Calculated properties

Task: estimate the r²SCAN result for extra H atom at an interstitial site near the amorphous HfO2/amorphous InGa3Zn2O8 interface (distance to interface 2 = 3.8 Å, in a-HfO2, CN(O) = 1 at q = +1, CN(Hf) = 3 at q = -1) (remark: one site in one model; one charge is only metastable; the same calculation in HSE06 missed its lab check).
Answer: thermodynamic transition level ε(+1/0) relative to the valence band maximum of amorphous InGa3Zn2O8 4.40 eV

Task: estimate the TASK result for V_O with NH added, near the amorphous Al2O3/amorphous InGa3Zn2O8 interface (within non-crystalline Al2O3, 0.7 Å from interface no. 1) (remark: one site in one model; the glass itself may hold the carrier; includes a wider rearrangement of the stack; the same calculation in HSE06 missed its lab check).
Answer: thermodynamic transition level ε(+2/0) relative to the valence band maximum of amorphous InGa3Zn2O8 0.31 eV